Computed values

[DFT (r2SCAN)] Ni5Ba (space group No. 191): shortest Ni–Ni distance = 2.44 angstrom, nearest-neighbour bond length d(Ba–Ni) = 2.97 angstrom
[DFT (r2SCAN)] CaVRu2 (space group P4/mmm): nearest-neighbour bond length d(V–Ru) = 2.56 angstrom, nearest-neighbour bond length d(Ca–Ru) = 3.01 angstrom
[r2SCAN+rVV10] C10H15CaNO9P2 (space group P-1): nearest-neighbour bond length d(O–H) = 0.98 angstrom, nearest-neighbour bond length d(N–H) = 1.03 angstrom, nearest-neighbour bond length d(C–H) = 1.08 angstrom, nearest-neighbour bond length d(C–O) = 1.23 angstrom, shortest C–C distance = 1.38 angstrom, nearest-neighbour bond length d(P–O) = 1.50 angstrom
[DFT (r2SCAN)] BiZn3Au4Sr2 (space group No. 115): nearest-neighbour bond length d(Au–Zn) = 2.51 angstrom, nearest-neighbour bond length d(Au–Bi) = 2.86 angstrom, nearest-neighbour bond length d(Sr–Au) = 3.44 angstrom
[DFT (r2SCAN)] Ba3Ge4 (space group No. 65): shortest Ge–Ge distance = 2.55 angstrom, nearest-neighbour bond length d(Ba–Ge) = 3.28 angstrom
[r2SCAN+rVV10] (H3O)2SiF6·2H2O (space group No. 14): nearest-neighbour bond length d(H–O) = 0.98 angstrom, nearest-neighbour bond length d(H–F) = 1.59 angstrom, nearest-neighbour bond length d(Si–F) = 1.67 angstrom
[r2SCAN+rVV10] (H3O)C2O2Cl2F·5H2O (space group No. 2): nearest-neighbour bond length d(H–O) = 0.98 angstrom, nearest-neighbour bond length d(C–O) = 1.24 angstrom, nearest-neighbour bond length d(C–F) = 1.35 angstrom, nearest-neighbour bond length d(C–Cl) = 1.77 angstrom
[DFT (r2SCAN)] CoVAs (space group No. 11): nearest-neighbour bond length d(Co–As) = 2.28 angstrom, nearest-neighbour bond length d(V–As) = 2.49 angstrom
[DFT (r2SCAN)] MoNbHf (space group No. 38): shortest Mo–Mo distance = 2.63 angstrom, nearest-neighbour bond length d(Nb–Mo) = 2.65 angstrom, nearest-neighbour bond length d(Hf–Mo) = 3.09 angstrom, nearest-neighbour bond length d(Hf–Nb) = 3.14 angstrom
[DFT (r2SCAN)] Sn3Cu8Mg (space group No. 156): shortest Cu–Cu distance = 2.49 angstrom, nearest-neighbour bond length d(Cu–Sn) = 2.79 angstrom, nearest-neighbour bond length d(Mg–Cu) = 2.85 angstrom
[DFT (r2SCAN)] Fr2YbF6 (space group P-62m): nearest-neighbour bond length d(Yb–F) = 2.16 angstrom, nearest-neighbour bond length d(Fr–F) = 3.02 angstrom
[DFT (r2SCAN)] NaCa2LaO4 (space group P2/m): nearest-neighbour bond length d(Ca–O) = 2.36 angstrom, nearest-neighbour bond length d(La–O) = 2.39 angstrom, nearest-neighbour bond length d(Na–O) = 2.44 angstrom
[DFT (r2SCAN)] UPtNaSe3 (space group No. 63): nearest-neighbour bond length d(Pt–Se) = 2.50 angstrom, nearest-neighbour bond length d(U–Se) = 2.86 angstrom, nearest-neighbour bond length d(Na–Se) = 3.06 angstrom
[DFT (r2SCAN)] CaY2S3 (space group Immm): nearest-neighbour bond length d(Y–S) = 2.77 angstrom, nearest-neighbour bond length d(Ca–S) = 2.78 angstrom
[DFT (r2SCAN)] OsY2Ba3O9 (space group No. 164): nearest-neighbour bond length d(Os–O) = 1.92 angstrom, nearest-neighbour bond length d(Y–O) = 2.15 angstrom, nearest-neighbour bond length d(Ba–O) = 2.90 angstrom
[DFT (r2SCAN)] PtPd2Sc3 (space group No. 123): nearest-neighbour bond length d(Sc–Pt) = 2.84 angstrom, nearest-neighbour bond length d(Sc–Pd) = 2.85 angstrom
[DFT (r2SCAN)] Al15Ga3Cu2La5 (space group No. 107): nearest-neighbour bond length d(Cu–Al) = 2.43 angstrom, nearest-neighbour bond length d(Ga–Al) = 2.51 angstrom, nearest-neighbour bond length d(La–Al) = 3.20 angstrom
[DFT (r2SCAN)] IrRuGdGe2 (space group No. 119): nearest-neighbour bond length d(Ir–Ge) = 2.44 angstrom, nearest-neighbour bond length d(Ru–Ge) = 2.44 angstrom, nearest-neighbour bond length d(Gd–Ge) = 3.23 angstrom
[DFT (r2SCAN)] Al5Ru6Ta (space group No. 65): nearest-neighbour bond length d(Ru–Al) = 2.57 angstrom, nearest-neighbour bond length d(Ta–Ru) = 2.64 angstrom
[DFT (r2SCAN)] MnCaOS (space group No. 36): nearest-neighbour bond length d(Mn–O) = 1.95 angstrom, nearest-neighbour bond length d(Ca–O) = 2.29 angstrom, nearest-neighbour bond length d(Mn–S) = 2.44 angstrom
[DFT (r2SCAN)] Au12Cu5Sr2 (space group No. 166): shortest Cu–Cu distance = 2.54 angstrom, nearest-neighbour bond length d(Cu–Au) = 2.61 angstrom, nearest-neighbour bond length d(Sr–Au) = 3.28 angstrom
[DFT (r2SCAN)] Sc2RuSn (space group P4/mmm): nearest-neighbour bond length d(Sc–Ru) = 2.75 angstrom, nearest-neighbour bond length d(Sc–Sn) = 3.20 angstrom
[DFT (r2SCAN)] LaAu8Ga4 (space group I4/mmm): shortest Ga–Ga distance = 2.71 angstrom, nearest-neighbour bond length d(Au–Ga) = 2.72 angstrom, nearest-neighbour bond length d(La–Au) = 3.17 angstrom
[DFT (r2SCAN)] Cu2IrBa6 (space group No. 58): nearest-neighbour bond length d(Ba–Ir) = 3.04 angstrom, nearest-neighbour bond length d(Ba–Cu) = 3.25 angstrom
[r2SCAN+rVV10] PuCaCs2I6 (space group No. 225): nearest-neighbour bond length d(Ca–I) = 3.05 angstrom, nearest-neighbour bond length d(Pu–I) = 3.14 angstrom, nearest-neighbour bond length d(Cs–I) = 4.38 angstrom
[DFT (r2SCAN)] LaPdAuSn2 (space group I-4m2): nearest-neighbour bond length d(Au–Sn) = 2.69 angstrom, nearest-neighbour bond length d(Pd–Sn) = 2.69 angstrom, nearest-neighbour bond length d(La–Sn) = 3.58 angstrom
[DFT (r2SCAN)] MoZnMg2O6 (space group No. 146): nearest-neighbour bond length d(Mo–O) = 1.81 angstrom, nearest-neighbour bond length d(Zn–O) = 1.90 angstrom, nearest-neighbour bond length d(Mg–O) = 2.01 angstrom
[DFT (r2SCAN)] BaPb(BO3)2 (space group R-3): nearest-neighbour bond length d(B–O) = 1.38 angstrom, nearest-neighbour bond length d(Pb–O) = 2.17 angstrom, nearest-neighbour bond length d(Ba–O) = 2.70 angstrom
[DFT (r2SCAN)] Y3Mg3RhAu2 (space group P-62m): nearest-neighbour bond length d(Mg–Rh) = 2.73 angstrom, nearest-neighbour bond length d(Mg–Au) = 2.89 angstrom, nearest-neighbour bond length d(Y–Rh) = 2.99 angstrom
[DFT (r2SCAN)] TbErO4 (space group No. 8): shortest O–O distance = 1.48 angstrom, nearest-neighbour bond length d(Er–O) = 2.22 angstrom, nearest-neighbour bond length d(Tb–O) = 2.24 angstrom
[DFT (r2SCAN)] ZnThPN (space group No. 166): nearest-neighbour bond length d(Th–N) = 2.37 angstrom, nearest-neighbour bond length d(Zn–P) = 2.41 angstrom
[r2SCAN+rVV10] C22H24CuN6O10 (space group No. 2): nearest-neighbour bond length d(H–O) = 0.98 angstrom, nearest-neighbour bond length d(N–H) = 1.04 angstrom, nearest-neighbour bond length d(H–C) = 1.08 angstrom, nearest-neighbour bond length d(C–O) = 1.23 angstrom, nearest-neighbour bond length d(N–C) = 1.33 angstrom, shortest C–C distance = 1.37 angstrom